When Cu5AgAl6 (P2/m) is calculated with r2SCAN, the bulk resistivity times mean free path along the axis where the product is largest is 16.8 ×10⁻¹⁶ Ω m². When tetragonal LaSc₂Ga₃ (P4/mmm, No. 123) is calculated with r2SCAN, the bulk resistivity times mean free path along the axis where the product is largest is 63.5 ×10⁻¹⁶ Ω m². We ran r2SCAN on tetragonal SrAuZn₂Ge (I4mm, No. 107) and found that its bulk resistivity times mean free path along the axis where the product is largest is 17.0 ×10⁻¹⁶ Ω m². We ran r2SCAN on tetragonal Sc₄FeAg₃ (P4/mmm, No. 123) and found that its bulk resistivity times mean free path along the axis where the product is largest is 16.5 ×10⁻¹⁶ Ω m² and its spin polarisation of the current is 28 %. When Y3GeTe2 (Immm) is calculated with r2SCAN+rVV10, the bulk resistivity times mean free path along the axis where the product is largest is 29.0 ×10⁻¹⁶ Ω m². We ran r2SCAN on tetragonal CuGa₄Al (I4/mcm, No. 140) and found that its bulk resistivity times mean free path along the axis where the product is largest is 13.0 ×10⁻¹⁶ Ω m². When tetragonal BaAu₂GaSn (P4/nmm, No. 129) is calculated with r2SCAN, the bulk resistivity times mean free path along the axis where the product is largest is 59.3 ×10⁻¹⁶ Ω m². When monoclinic La₅CoAg (C2/c, No. 15) is calculated with r2SCAN, the bulk resistivity times mean free path along the axis where the product is largest is 42.4 ×10⁻¹⁶ Ω m². We ran r2SCAN on Pt6CuIn (P4/mmm) and found that its bulk resistivity times mean free path along the axis where the product is largest is 7.32 ×10⁻¹⁶ Ω m². We ran r2SCAN on tetragonal LaCoGeSi₂ (I4mm, No. 107) and found that its bulk resistivity times mean free path along the axis where the product is largest is 21.0 ×10⁻¹⁶ Ω m². We ran r2SCAN on tetragonal YMo₂Al₄ (I4/mmm, No. 139) and found that its bulk resistivity times mean free path along the axis where the product is largest is 23.8 ×10⁻¹⁶ Ω m². When tetragonal Hf₂Pd₉Al (P4/mmm, No. 123) is calculated with r2SCAN, the bulk resistivity times mean free path along the axis where the product is largest is 36.0 ×10⁻¹⁶ Ω m². We ran r2SCAN on monoclinic SrPd₃Ag₉ (C2/m, No. 12) and found that its bulk resistivity times mean free path along the axis where the product is largest is 16.0 ×10⁻¹⁶ Ω m². We ran r2SCAN on tetragonal Ti₄TaIn₃ (I4/mmm, No. 139) and found that its bulk resistivity times mean free path along the axis where the product is largest is 50.9 ×10⁻¹⁶ Ω m². We ran r2SCAN+U on rhombohedral Ce₆AmO₁₂ (R-3, No. 148) and found that its bulk resistivity times mean free path along the axis where the product is largest is 134 ×10⁻¹⁶ Ω m² and its spin polarisation of the current is 100 %. When orthorhombic LaCe₂Cu₄Si₄ (Immm, No. 71) is calculated with r2SCAN, the bulk resistivity times mean free path along the axis where the product is largest is 40.5 ×10⁻¹⁶ Ω m². We ran r2SCAN on LaY2Mg3 (P4/mmm) and found that its bulk resistivity times mean free path along the axis where the product is largest is 19.4 ×10⁻¹⁶ Ω m² and its spin polarisation of the current is 1 %. We ran r2SCAN on orthorhombic Ba₃Zn₁₁ (Immm, No. 71) and found that its bulk resistivity times mean free path along the axis where the product is largest is 25.0 ×10⁻¹⁶ Ω m². When rhombohedral Y₂MnAl₃ (R-3m, No. 166) is calculated with r2SCAN, the bulk resistivity times mean free path along the axis where the product is largest is 19.9 ×10⁻¹⁶ Ω m² and the spin polarisation of the current is 57 %. When Y2Pt4InSi3 (P-4m2) is calculated with r2SCAN, the bulk resistivity times mean free path along the axis where the product is largest is 15.8 ×10⁻¹⁶ Ω m². When tetragonal Ti₂AlB₂ (P4/mbm, No. 127) is calculated with r2SCAN, the bulk resistivity times mean free path along the axis where the product is largest is 39.3 ×10⁻¹⁶ Ω m². We ran r2SCAN on hexagonal Mg₂Cu₃P (P6₃/mmc, No. 194) and found that its bulk resistivity times mean free path along the axis where the product is largest is 34.3 ×10⁻¹⁶ Ω m². We ran r2SCAN on orthorhombic NbMo₅ (Cmmm, No. 65) and found that its bulk resistivity times mean free path along the axis where the product is largest is 8.31 ×10⁻¹⁶ Ω m². When ScZr4P5 (I4/mmm) is calculated with r2SCAN, the bulk resistivity times mean free path along the axis where the product is largest is 15.0 ×10⁻¹⁶ Ω m². We ran r2SCAN+U+rVV10 on trigonal RbCu₂NiCl₈ (P-3, No. 147) and found that its bulk resistivity times mean free path along the axis where the product is largest is 205 ×10⁻¹⁶ Ω m² and its spin polarisation of the current is -100 %. We ran r2SCAN on tetragonal Ru₅AlSi₄ (P4/mmm, No. 123) and found that its bulk resistivity times mean free path along the axis where the product is largest is 22.2 ×10⁻¹⁶ Ω m². When rhombohedral Ca₂Cu₁₇ (R-3m, No. 166) is calculated with r2SCAN, the bulk resistivity times mean free path along the axis where the product is largest is 13.9 ×10⁻¹⁶ Ω m². We ran r2SCAN on trigonal LiAgRhCl₆ (P-31c, No. 163) and found that its bulk resistivity times mean free path along the axis where the product is largest is 108 ×10⁻¹⁶ Ω m² and its spin polarisation of the current is -94 %. When monoclinic MnGeSe₃ (P2₁/m, No. 11) is calculated with r2SCAN+rVV10, the bulk resistivity times mean free path along the axis where the product is largest is 53.8 ×10⁻¹⁶ Ω m² and the spin polarisation of the current is 46 %. We ran r2SCAN on orthorhombic ZrIrB₄ (Pbam, No. 55) and found that its bulk resistivity times mean free path along the axis where the product is largest is 23.4 ×10⁻¹⁶ Ω m². We ran r2SCAN on orthorhombic CaIrSi₂ (Cmcm, No. 63) and found that its bulk resistivity times mean free path along the axis where the product is largest is 23.8 ×10⁻¹⁶ Ω m². We ran r2SCAN on hexagonal Hf₆NiBi₂ (P-62m, No. 189) and found that its bulk resistivity times mean free path along the axis where the product is largest is 79.2 ×10⁻¹⁶ Ω m².